First-principles data

Within DFT (r2SCAN), cubic ErS (Fm-3m) is found to have an unscreened Drude ħω_p of 7.28 eV, a lowest plasmon energy of 3.22 eV, an above-plasmon transparency window width of 0.00 eV, a plasmonic quality factor −ε1/ε2 at 633 nm of 4.8, a fraction of incident sunlight absorbed by an opaque specimen of 18 % and a daylight transmittance of a 10 nm film of 74 %.

Within DFT (r2SCAN), ZrNiRhIn (F-43m) is found to have an unscreened Drude ħω_p of 2.20 eV, a smallest principal value of unscreened ħω_p of 2.05 eV, a lowest plasmon energy of 14.00 eV, a fraction of incident sunlight absorbed by an opaque specimen of 48 %, a daylight transmittance of a 10 nm film of 26 % and an average interband ε₂ between 800 and 2500 nm of 40.